a thermal average over PBEsol's bands (fitted to HSE06's, with spin-orbit coupling) gives chalcopyrite NaPN2 an electrons' conductivity mass on HSE06's bands of 0.858 mₑ.

AMSET without the carriers' screening of phonons (r²SCAN's bands fitted to HSE06's, with spin-orbit coupling) gives BiScS3 (space group Pnma, no. 62) (temperature: 600, bands: hse06, carriers: holes, doping: 19) a Seebeck coefficient with 10¹⁹ holes per cm³ at 600 K by AMSET of 441 μV/K, a peak power factor with holes at 600 K by AMSET of 4.3 μW/(cm K²), a peak power factor with holes at 600 K by AMSET along the best axis of 6.5 μW/(cm K²), a ratio of the best axis's peak power factor with holes at 600 K by AMSET to the worst axis's at that doping of 3.1 and a peak figure of merit with holes at 600 K for an assumed lattice of 0.24.

GGA-PBEsol gives Zn2PI (space group I-42d, no. 122) (temperature: 300) a lattice thermal conductivity along c at 300 K by the Boltzmann equation in PBEsol of 1.81 W/(m K).

a photodiode's simulation (drift-diffusion, with HSE06's gap and carriers and r²SCAN's spectrum) gives Mg3MoO6 (space group R-3, no. 148) (wavelength: 850, thickness: 1000, diameter: 20, bias: 1, gap: HSE06, bands: hse06) (remark: for evenly absorbed light, since the calculation absorbs none) a saturation current density of 515.5 A/cm².

Boltzmann transport with scattering in proportion to the density of states (r²SCAN's bands fitted to HSE06's, with spin-orbit coupling) predicts that rock-salt LiCl (space group Fm-3m) (temperature: 900, bands: hse06, doping: 21) has a Seebeck coefficient with 10²¹ electrons per cm³ at 900 K, with scattering in proportion to the density of states of -29 μV/K and a Seebeck coefficient with 10²¹ holes per cm³ at 900 K, with scattering in proportion to the density of states of 247 μV/K.

r²SCAN+rVV10 gives the (21-30) facet of Nd5CuBi3 (space group P6_3/mcm, no. 193) a work function of 3.61 eV.

Boltzmann equation in r²SCAN predicts that Zn3TeSe2 (space group Cc, no. 9) has a share of the lattice thermal conductivity that is tunnelling between modes at 300 K by the Boltzmann equation in r2SCAN of 2.00 %, a ratio of the best direction's lattice thermal conductivity to the worst's at 300 K by the Boltzmann equation in r2SCAN of 1.14, a lattice thermal conductivity in its worst direction at 300 K by the Boltzmann equation in r2SCAN of 10.04 W/(m K), a mean width of the phonons, as a share of their frequency, in r2SCAN at 300 K of 1.0 % and a mean lattice thermal conductivity at 300 K by the Boltzmann equation in r2SCAN of 10.82 W/(m K).

HSE predicts that Y4C7 (space group P2_1/c, no. 14) has a theoretical least direct gap of 1.24 eV, a theoretical band gap with spin-orbit coupling of 1.19 eV, a density of 4.62 g/cm³ and an energy above competing phases of -34 meV/atom.

HSE06+D3 gives chalcopyrite Ga2AsP a theoretical least direct gap of 2.07 eV, a density of 4.89 g/cm³ and an energy above competing phases of 5 meV/atom. When GaP0.5As0.5 (alloy, F-43m) is measured, the smallest direct gap is 2.04 eV (polycrystal, 1e+17 carriers per cm³, 300 K, electroreflectance).

AMSET without the carriers' screening of phonons (r²SCAN's bands fitted to HSE06's, with spin-orbit coupling) predicts that Zn2GaO2N (space group Cmc2_1, no. 36) has a share of polar phonons in the pure crystal's scattering of electrons at 600 K of 93 %, a ratio of the best axis's peak power factor with electrons at 600 K by AMSET to the worst axis's at that doping of 1.1, a peak power factor with electrons at 600 K by AMSET along the best axis of 2.9 μW/(cm K²), a conductivity with 10¹⁹ electrons per cm³ at 600 K by AMSET of 79 S/cm and a mobility with 10¹⁹ electrons per cm³ at 600 K by AMSET of 49 cm²/(V s).

r²SCAN+rVV10 gives HgCd4S5 (space group R3m, no. 160) a net magnetic moment of 0.00 μB/atom.

r²SCAN gives Zr6GaC4 (space group Cmcm, no. 63) a share of the positive part of the expansion at 300 K that modes with a negative Grüneisen parameter cancel, by r2SCAN of 0.00 % and a mean linear thermal expansion at 300 K in the full quasi-harmonic approximation by r2SCAN of 6.2 10⁻⁶/K.

r²SCAN+rVV10 predicts that BaCu2GeS4 (space group P3_121, no. 152) has a formation energy of -0.98 eV/atom.

r²SCAN+rVV10 predicts that MgAs2 (space group I4_122, no. 98) has a bulk modulus of 44 GPa.

the Bethe-Salpeter equation for an X-ray absorption spectrum (on r²SCAN's bands) predicts that Sn2Sb2Te4S (space group P-3m1) has a cross-section at the first peak of the S K edge by the Bethe-Salpeter equation of 0.34 Mb.

HSE gives Sb2P3Te9 (space group P2_1/c, no. 14) a theoretical band gap of 1.15 eV.

HSE gives Li3YS3 (space group R-3, no. 148) a birefringence at 193 nm on HSE06's bands of 0.089 and a refractive index at 193 nm on HSE06's bands of 2.35.

r²SCAN predicts that LuMoSi (space group Pnma, no. 62) has a density of 9.20 g/cm³, an energy above competing phases of -13 meV/atom, a cohesive energy of 5.49 eV/atom and a states at Fermi level of 0.49 per eV per atom.

r²SCAN gives EuAl2S4 (europium thioaluminate) (space group Cccm, no. 66) (remark: the magnetic order is undecided) a largest atomic moment of 6.89 μB, a magnetisation of 0.51 T and a lead of parallel spins over the best other order of 0.0 meV per magnetic atom.

linear response in r²SCAN gives Hf2Zn (space group I4/mmm, no. 139) an electron-phonon coupling λ of 0.46.

Meep, on r²SCAN with the gap of HSE06 predicts that CaPbTi2O6 (space group Amm2) has an efficiency of a flat lens's zone at 633 nm of 42.3 %.

r²SCAN gives the (100) facet of HfZrO (space group P2_1/c, no. 14) a surface energy of 1.86 J/m2.

r²SCAN gives MgHg2CdS4 (space group I-42m, no. 121) a bulk modulus of 59 GPa.

HSE gives MgCd2Se2S (space group Cmc2_1, no. 36) (temperature: 300) a lattice thermal conductivity along c at 300 K by the Boltzmann equation in HSE06 of 5.47 W/(m K).

HSE gives WSeCl3 (space group C2/m, no. 12) a net magnetic moment of 0.00 μB/atom.

r²SCAN gives Au3In2Ga (space group Cmcm, no. 63) a phonon-limited resistivity at 300 K along the best direction in r2SCAN of 14.93 μΩ cm.

r²SCAN gives the (112) surface of MnNi2In4 (space group P4/mmm) a surface energy of 0.98 J/m2.

HSE gives Sr4ZrTi3O12 (space group I4mm) a volume of 12.5 Å³/atom.

GGA-PBEsol predicts that KCu4Se3 (space group P4/mmm, no. 123) has a resistivity at 300 K of a square wire 8 nm wide of 83.1 μΩ cm.

rev-vdW-DF2 predicts that rhombohedral tetraaluminium tricarbide has a net magnetic moment of 0.00 μB/atom.

the Bethe-Salpeter equation (on r²SCAN's bands) predicts that RbScF4 (space group Pmmn, no. 59) (gap: G0W0) has a binding energy of the lowest singlet exciton by the Bethe-Salpeter equation of 2.921 eV, a separation of the lowest singlet from the first that isn't dark of 0.000 meV and a height of the lowest singlet exciton above the lowest triplet of 173.4 meV.

r²SCAN gives Co5Ga6 (space group Immm, no. 71) a bulk modulus of 153 GPa.